DFT results

Ru₂MgSc₃ (P4/mmm, no. 123), Mg_Sc + Sc_Mg antisite pair, charge: 0 by r2SCAN -> formation energy of a close antisite pair 1.26 eV
Sc₂C₃N₆ (R3̄c, no. 167), C_N + N_C antisite pair, charge: 0 by r2SCAN -> formation energy of a close antisite pair 2.89 eV
Y₅Gd₁₁O₂₄ (C2, no. 5), Gd_Y + Y_Gd antisite pair, charge: 0 by r2SCAN -> formation energy of a close antisite pair 0.00 eV
Cu6ZnO8 (Fm-3m), Cu and Zn on each other's sites, charge: 0 by r2SCAN -> formation energy of a close antisite pair 1.13 eV
NbCo2B (P21/c), B and Co on each other's sites, charge: 0 by r2SCAN -> formation energy of a close antisite pair 2.81 eV
SrPd (Cmcm), Pd and Sr on each other's sites, charge: 0 by r2SCAN -> formation energy of a close antisite pair 4.14 eV
InBiTe (Pnma, no. 62), Bi_Te + Te_Bi antisite pair, charge: 0 by r2SCAN+rVV10 -> formation energy of a close antisite pair 0.65 eV
arsenopyrite-type RuSbTe (P2₁/c, no. 14), Sb_Te + Te_Sb antisite pair, charge: 0 by r2SCAN -> formation energy of a close antisite pair 0.02 eV
BiAlCdTe (R3m, no. 160), Al_Cd + Cd_Al antisite pair, charge: 0 by r2SCAN+rVV10 -> formation energy of a close antisite pair 0.43 eV
GeS₂ (P4₂/nmc, no. 137), Ge_S + S_Ge antisite pair, charge: 0 by r2SCAN+rVV10 -> formation energy of a close antisite pair 3.44 eV
BaHfS3 (Pnma), Ba and Hf on each other's sites, charge: 0 by r2SCAN -> formation energy of a close antisite pair 4.14 eV
Mg₂₃Ce₆As (Fm3̄m, no. 225), Ce_Mg + Mg_Ce antisite pair, charge: 0 by r2SCAN -> formation energy of a close antisite pair 1.79 eV
GdTa7O19 (P-6c2), Gd and Ta on each other's sites, charge: 0 by r2SCAN -> formation energy of a close antisite pair 2.44 eV
FeSbO₂F₂ (C2/c, no. 15), Fe_Sb + Sb_Fe antisite pair, charge: 0 by r2SCAN+U -> formation energy of a close antisite pair 2.48 eV
Pd₅CaP₂ (Immm, no. 71), Ca_Pd + Pd_Ca antisite pair, charge: 0 by r2SCAN (remark: ends as another defect, in which an exchanged atom lies far from the site that it was given) -> formation energy of a close antisite pair 2.28 eV
CuB2S4O16 (P-1), B and Cu on each other's sites, charge: 0 by r2SCAN (remark: ends as another defect, in which an exchanged atom lies far from the site that it was given) -> formation energy of a close antisite pair 3.41 eV